Simulation summary

Task: estimate the PBE+U result for FeMoO4F (space group C2/c).
Answer: cell volume per atom 16 Å³ per atom

Task: estimate the r2SCAN result for CuFeF6 (space group P2/c).
Answer: magnetic moment per atom 0.0 Bohr magnetons per atom

Task: estimate the DD-r2SCANH with spin-orbit coupling result for Rb5K5Cd3O8 (space group Cm).
Answer: calculated band gap Eg 3.5 eV

Task: estimate the r2SCAN result for Ba2Cu3P4 (space group Ibam).
Answer: density ρ 5.47 g cm⁻³, energy relative to the most stable decomposition products -27 meV per atom, cohesion energy 3.99 eV/atom and N(EF) 0.28 per eV per atom

Q: What does r2SCAN give for YZnAl (space group P6_3/mmc)?
A: The density ρ is 4.86 g cm⁻³, the energy relative to the most stable decomposition products is 9 meV per atom, the cohesion energy is 3.57 eV/atom and the N(EF) is 0.57 per eV per atom.

Task: estimate the vdW-DF3-opt2 result for ReSeS (space group P-1).
Answer: density ρ 8.42 g cm⁻³ and energy relative to the most stable decomposition products 22 meV per atom

Q: What does r2SCAN give for CsNaAs2O6 (space group P1)?
A: The high-frequency dielectric constant ε∞ (r2SCAN) is 2.44.

Task: estimate the r2SCAN result for CuZnO2 (space group Pmma).
Answer: cell volume per atom 10 Å³ per atom